DFT results

* AuOF (R-3): r2SCAN energy above hull 0.0 meV/atom, cohesive energy 3.03 eV/atom, density 7.20 g/cm³, formation energy with spin-orbit coupling -0.676 eV/atom
* Ge5F12 (P21/c): r2SCAN and r2SCAN+rVV10 highest polar longitudinal frequency 693 cm-1
* Ba4Ga2Te2S5 (P4/mbm): r2SCAN+rVV10 mean on site force constant (Ba) 69 N/m, mean on site force constant (Ga) 157 N/m, mean on site force constant (Te) 96 N/m, mean on site force constant (S) 96 N/m
* Zr3AlC2 MAX phase: r2SCAN rms displacement along one axis at 0 K (Zr) 0.032 Å, rms displacement along one axis at 0 K (Al) 0.069 Å, rms displacement along one axis at 0 K (C) 0.052 Å
* Ga4Al2O9 (P-3c1): r2SCAN rms displacement at 298 K (Ga, c) 0.060 Å, rms displacement at 298 K (Ga, perpendicular to c) 0.056 Å, rms displacement at 298 K (Al, c) 0.059 Å, rms displacement at 298 K (Al, perpendicular to c) 0.057 Å, rms displacement at 298 K (O, c) 0.065 Å, rms displacement at 298 K (O, perpendicular to c) 0.060 Å
* colquiriite-type LiCaCrF6: r2SCAN+U highest phonon frequency 643 cm-1, highest longitudinal phonon frequency at gamma 642 cm-1, mean phonon frequency 303 cm-1, Debye temperature of the mean phonon frequency 582 K, widest phonon gap 33 cm-1, zero point energy 56.4 meV/atom
* RuAsP (Pmn21), electron carriers: r2SCAN+SOC (remark: The undoped crystal's own electrons and holes change the coefficient by 10 μV/K or more up to 10¹⁹ per cm³ at 600 K and up to 10²⁰ at 900 K, and the second set's often at heavier doping and lower temperature too. Those values hang on the gap, and on giving electrons and holes the same relaxation time. r2SCAN usually makes a gap too narrow. HSE06 gives these bands a gap of 0.95 eV) highest power factor over relaxation time (300 K) 8.7 ×10¹⁰ W/(m K² s), highest power factor over relaxation time (600 K) 25 ×10¹⁰ W/(m K² s), highest power factor over relaxation time (900 K) 56 ×10¹⁰ W/(m K² s)
* YCu2Ge2 (I4/mmm): r2SCAN mean phonon frequency (Y) 131 cm-1, mean phonon frequency (Cu) 146 cm-1, mean phonon frequency (Ge) 181 cm-1
* Cd2ZnTe2Se (Cmc21): r2SCAN+rVV10 and r2SCAN (remark: signs depend on the cell's orientation) piezoelectric stress coefficient (e15) 0.08 C/m², piezoelectric stress coefficient (e24) 0.08 C/m², piezoelectric stress coefficient (e31) 0.09 C/m², piezoelectric stress coefficient (e32) 0.10 C/m², piezoelectric stress coefficient (e33) -0.17 C/m²
* η-W3Mn3C: r2SCAN mean on site force constant (W) 237 N/m, mean on site force constant (Mn) 184 N/m, mean on site force constant (C) 305 N/m
* bismuth titanate (Cc), electron carriers: r2SCAN+SOC Seebeck coefficient at 600 K (doping 1e+18 per cm³) -572 μV/K, Seebeck coefficient at 600 K (doping 1e+19 per cm³) -374 μV/K, Seebeck coefficient at 600 K (doping 1e+20 per cm³) -183 μV/K, Seebeck coefficient at 600 K (doping 1e+21 per cm³) -70 μV/K
* Fe3Al2Si3O12 (Cc): r2SCAN+U rms displacement along one axis at 0 K (Fe) 0.046 Å, rms displacement along one axis at 0 K (Al) 0.042 Å, rms displacement along one axis at 0 K (Si) 0.039 Å, rms displacement along one axis at 0 K (O) 0.052 Å
* La2MoO6 (lanthanum molybdenum oxide) (I41/acd): r2SCAN thermal pressure at 300 K (a) 3.1 MPa/K, thermal pressure at 300 K (b) 3.1 MPa/K, thermal pressure at 300 K (c) 3.1 MPa/K
* MgInRhO4 (magnesium indium rhodium oxide) (P4122): r2SCAN rms displacement at 298 K (O, c) 0.074 Å, rms displacement at 298 K (O, perpendicular to c) 0.074 Å
* SrZnSn (P63/mmc), electrons: HSE06+SOC Seebeck coefficient at 900 K (doping 1e+18 per cm³) -20 μV/K, Seebeck coefficient at 900 K (doping 1e+19 per cm³) -23 μV/K, Seebeck coefficient at 900 K (doping 1e+20 per cm³) -48 μV/K, Seebeck coefficient at 900 K (doping 1e+21 per cm³) -125 μV/K
* MnFeSiO4 (Pnma): r2SCAN+U rms displacement along one axis at 0 K (Mn) 0.046 Å, rms displacement along one axis at 0 K (Fe) 0.043 Å, rms displacement along one axis at 0 K (Si) 0.041 Å, rms displacement along one axis at 0 K (O) 0.056 Å
* ordered Mg0.8Cd0.2Se (P3m1): r2SCAN+rVV10 theoretical band gap 2.16 eV
* AlCrV2O6 (aluminum chromium vanadium oxide) (R3): r2SCAN+U highest phonon frequency 729 cm-1, highest longitudinal phonon frequency at gamma 712 cm-1, mean phonon frequency 415 cm-1, Debye temperature of the mean phonon frequency 795 K, widest phonon gap 7 cm-1, zero point energy 77.1 meV/atom
* K2GeF6 (P-3m1), holes: r2SCAN+SOC (remark: The holes are so heavy that they may hop rather than move in bands, which the calculation assumes) Seebeck coefficient at 900 K (doping 1e+18 per cm³) 942 μV/K, Seebeck coefficient at 900 K (doping 1e+19 per cm³) 743 μV/K, Seebeck coefficient at 900 K (doping 1e+20 per cm³) 545 μV/K, Seebeck coefficient at 900 K (doping 1e+21 per cm³) 346 μV/K
* 1T-Gd2CCl2 (P-3m1): r2SCAN+rVV10 and HSE06 strongest infrared line 261 cm-1, strongest infrared line's intensity 4193 km/mol, total infrared intensity 6903 km/mol, highest polar longitudinal frequency 540 cm-1
* 3R-MoS2 (R3m): r2SCAN rms displacement along one axis (S, 0 K) 4.4 pm, rms displacement along one axis (S, 300 K) 7.5 pm, rms displacement along one axis (Mo, 0 K) 3.1 pm, rms displacement along one axis (Mo, 300 K) 6.5 pm
* Ba4Mn3O10 (barium manganese oxide) (Cmce), at T = 300 K: r2SCAN+U frequency below which heat is carried (50%) 53 cm-1, frequency below which heat is carried (90%) 267 cm-1
* Ce3AlVS7 (cerium aluminum vanadium sulfide) (P63), at T = 300 K: r2SCAN lattice thermal conductivity 1.9 W/(m K), isotopically pure lattice thermal conductivity 1.9 W/(m K), lattice thermal conductivity in 100 nm grains 1.4 W/(m K), lattice thermal diffusivity 1.1 mm²/s, isochoric heat capacity 1.68 MJ/(m³ K), heat capacity weighted anharmonic linewidth percent of frequency 1.6
* CsCOF3 (P21/c), electrons: HSE06+SOC highest power factor over relaxation time (300 K) 3.1 ×10¹⁰ W/(m K² s), highest power factor over relaxation time (600 K) 8.5 ×10¹⁰ W/(m K² s), highest power factor over relaxation time (900 K) 16 ×10¹⁰ W/(m K² s)